Simulation summary

polar orthorhombic (Pca21) ZrO2 with 12.5% Ce on the cation sites, the dopants clustered on neighbouring sites, Zr28Ce4O64 simulation cell under stress-free conditions, homogeneous 180° switching through the Pbcm structure with oxygen crossing the metal-atom planes; LDA (remark: not checked against measurements); switching barrier: 134.1 meV per formula unit; energy of the reversed state relative to the start, with the dopants left in place: 0.1 meV per formula unit; spontaneous polarization (half the charge switched along c): 72.2 μC/cm²
Pca2₁ HfO2 with Gd on 12.5% and Ta on 12.5% of the cation sites, stress-free, one SQS (Hf24Gd4Ta4O64), homogeneous switching, polar layers become spacers and spacers become polar; HSE06 on r2SCAN+rVV10 geometries (remark: not checked against measurements; may be too low, as this method's own top may lie elsewhere; another path to the same state is lower); switching barrier: 24.7 meV per formula unit
Gd-doped wurtzite GaN with Gd on 8.33% of cation sites, (0001) epitaxial film, biaxial strain of -3%, alloy modelled by one Ga44Gd4N48 SQS, spatially uniform P reversal passing through hexagonal BN-like layers; HSE06 on r2SCAN+rVV10 geometries (remark: not checked against measurements); switching barrier: 569.5 meV per formula unit
wurtzite ZnO with Mg on 58.3% of the cation sites, stress-free, one quasi-random Mg28Zn20O48 cell, uniform polarization reversal through the layered hexagonal structure; r2SCAN+rVV10 (remark: not checked against measurements); switching barrier: 23.6 meV per formula unit; energy of the reversed state relative to the start, with the dopants left in place: -0.1 meV per formula unit
polar o-ZrO2 with 6.25% of the cations replaced by Ge, (111) film, +2% biaxial strain, Zr30Ge2O64 SQS cell, homogeneous polarization switching via Pbcm with O crossing the cation planes; r2SCAN (remark: not checked against measurements; the polar phase is strongly distorted); switching barrier: 201.1 meV per formula unit; energy of the reversed state relative to the start, with the dopants left in place: 8.3 meV per formula unit; spontaneous polarization (half the charge switched along c): 86.3 μC/cm²
wurtzite AlN with 8.33% B on the cation sublattice, the B atoms occupying only every other basal plane, stress-free conditions, Al44B4N48 computational cell, concerted polarization reversal of the whole cell via the layered hexagonal geometry; r2SCAN (remark: not checked against measurements); switching barrier: 270.7 meV per formula unit; energy of the reversed state relative to the start, with the dopants left in place: 0.0 meV per formula unit
Pca2₁ HfO2 with 12.5% Sc on cation sites and 6.25% F on anion sites, stress-free, one SQS (Hf28Sc4O60F4), homogeneous switching, polar layers become spacers and spacers become polar; PBEsol (remark: not checked against measurements; another path to the same state is lower); switching barrier: 108.2 meV per formula unit
polar Pca2₁ phase of ZrO2 with 3.12 cat.% Pb and compensating vacancies on 1.56% of O sites, fully relaxed, one Zr31PbO63 SQS, uniform switching through the tetragonal P4_2/nmc structure; r2SCAN+rVV10 (remark: not checked against measurements); switching barrier: 46.2 meV per formula unit; energy of the reversed state relative to the start, with the dopants left in place: 39.1 meV per formula unit; spontaneous polarization (half the charge switched along c): 47.5 μC/cm²
wurtzite AlN with Lu on 16.7% of the cation sites, (0001) film at +1% biaxial strain, one quasi-random Al40Lu8N48 cell, uniform polarization reversal through the layered hexagonal structure; r2SCAN (remark: not checked against measurements); switching barrier: 319.7 meV per formula unit; energy of the reversed state relative to the start, with the dopants left in place: 2.3 meV per formula unit; spontaneous polarization (half the charge switched along c): 116.5 μC/cm²
polar o-HfO2 with 12.5% of the cations replaced by Ce, stress-free, one SQS (Hf28Ce4O64), homogeneous switching, polar layers become spacers and spacers become polar; LDA (remark: not checked against measurements; the band's highest image may be no saddle; another path to the same state is lower); switching barrier: 120.6 meV per formula unit
B-doped wurtzite Al0.67Sc0.33N with B on 2.08% of cation sites, zero stress, single Al31Sc16BN48 SQS, homogeneous polarization switching via the nonpolar h-BN-like phase; LDA (remark: not checked against measurements); switching barrier: 58.8 meV per formula unit; energy of the reversed state relative to the start, with the dopants left in place: 2.3 meV per formula unit
Pca2₁ HfO2 with 12.5% La on cation sites and 6.25% F on anion sites, fully relaxed, one Hf28La4O60F4 SQS, uniform shift-across (SA) switching path through Pbcm, O passing through the cation planes; LDA (remark: not checked against measurements); switching barrier: 150.0 meV per formula unit; energy of the reversed state relative to the start, with the dopants left in place: 20.2 meV per formula unit; spontaneous polarization (half the charge switched along c): 65.5 μC/cm²
Lu-doped wurtzite GaN with Lu on 8.33% of cation sites, (0001) epitaxial film, biaxial strain of +2%, alloy modelled by one Ga44Lu4N48 SQS, spatially uniform P reversal passing through hexagonal BN-like layers; LDA (remark: not checked against measurements); switching barrier: 414.3 meV per formula unit; energy of the reversed state relative to the start, with the dopants left in place: 0.0 meV per formula unit; spontaneous polarization (half the charge switched along c): 122.8 μC/cm²
Pca2₁ ZrO2 with Lu on 6.25% and Ta on 6.25% of the cation sites, fully relaxed, one Zr28Lu2Ta2O64 SQS, uniform shift-across (SA) switching path through Pbcm, O passing through the cation planes; r2SCAN+rVV10 (remark: not checked against measurements); switching barrier: 128.7 meV per formula unit; energy of the reversed state relative to the start, with the dopants left in place: -0.3 meV per formula unit; spontaneous polarization (half the charge switched along c): 66.6 μC/cm²
polar orthorhombic (Pca21) ZrO2 with Cr on 12.5% of the cation sites and compensating vacancies on 3.12% of the O sites, stress-free, one quasi-random Zr28Cr4O62 cell, uniform polarization reversal through the tetragonal structure; PBEsol (remark: not checked against measurements; the tetragonal structure is distorted); switching barrier: 81.3 meV per formula unit; energy of the reversed state relative to the start, with the dopants left in place: 38.1 meV per formula unit; spontaneous polarization (half the charge switched along c): 39.2 μC/cm²
polar Pca2₁ phase of ZrO2 with 6.25 cat.% Y and compensating vacancies on 1.56% of O sites, (111) film, in-plane biaxial strain 0%, a single quasi-random Zr30Y2O63 configuration, best (lowest) unconstrained path found for reversing P in 32 f.u.; LDA (remark: not checked against measurements); switching barrier: 24.1 meV per formula unit
polar orthorhombic (Pca21) Hf0.5Zr0.5O2 with Nb on 12.5% of the cation sites and compensating vacancies on 3.12% of the cation sites, stress-free, one quasi-random Zr14Hf13Nb4O64 cell, uniform polarization reversal through the tetragonal structure; LDA (remark: not checked against measurements; the tetragonal structure is no minimum here, so the path may pass by others); switching barrier: 58.8 meV per formula unit; energy of the reversed state relative to the start, with the dopants left in place: 5.6 meV per formula unit; spontaneous polarization (half the charge switched along c): 58.7 μC/cm²
polar orthorhombic (Pca21) HfO2 with Si on 6.25% of the cation sites, (111) film at +1% biaxial strain, one quasi-random Hf30Si2O64 cell, uniform polarization reversal with oxygen crossing the cation planes, through Pbcm; LDA (remark: not checked against measurements); switching barrier: 208.7 meV per formula unit; energy of the reversed state relative to the start, with the dopants left in place: 5.2 meV per formula unit; spontaneous polarization (half the charge switched along c): 81.0 μC/cm²
polar o-Hf0.5Zr0.5O2 with 6.25% of the cations replaced by Ce, stress-free, one SQS (Hf15Zr15Ce2O64), homogeneous switching, polar layers become spacers and spacers become polar; HSE06 on r2SCAN+rVV10 geometries (remark: not checked against measurements; may be too low, as this method's own top may lie elsewhere; another path to the same state is lower); switching barrier: 41.2 meV per formula unit
polar o-ZrO2 with 12.5% of the cations replaced by Ti, fully relaxed, one Zr28Ti4O64 SQS, uniform switching through the tetragonal P4_2/nmc structure; PBEsol (remark: not checked against measurements); switching barrier: 38.4 meV per formula unit; energy of the reversed state relative to the start, with the dopants left in place: 3.0 meV per formula unit; spontaneous polarization (half the charge switched along c): 53.8 μC/cm²
wurtzite AlN with Zn on 16.7% of the cation sites and Ti on 16.7% of the cation sites, stress-free, one quasi-random Al32Zn8Ti8N48 cell, lowest unconstrained path found for polarization reversal in 48 formula units; HSE06 on r2SCAN+rVV10 geometries (remark: not checked against measurements); switching barrier: 82.9 meV per formula unit
AlN (wurtzite), Ca content 4.17% and Zr content 4.17% of cation sites, no applied stress, one quasirandom Al44Ca2Zr2N48 supercell, lowest-energy route found for polarity inversion of 48 f.u., path unconstrained; HSE06 on r2SCAN+rVV10 geometries (remark: not checked against measurements); switching barrier: 78.5 meV per formula unit
polar o-ZrO2 with 6.25% of the cations replaced by Ce, (001) film, -3% biaxial strain, Zr30Ce2O64 SQS cell, homogeneous polarization switching via Pbcm with O crossing the cation planes; LDA (remark: not checked against measurements); switching barrier: 97.1 meV per formula unit; energy of the reversed state relative to the start, with the dopants left in place: -0.2 meV per formula unit; spontaneous polarization (half the charge switched along c): 68.7 μC/cm²
polar o-HfO2 with 6.25% of the cations replaced by Ti, (001) film, -3% biaxial strain, Hf30Ti2O64 SQS cell, homogeneous polarization switching with polar and spacer layers interchanged; LDA (remark: not checked against measurements); switching barrier: 83.9 meV per formula unit; energy of the reversed state relative to the start, with the dopants left in place: 0.0 meV per formula unit; spontaneous polarization (half the charge switched along c): 66.6 μC/cm²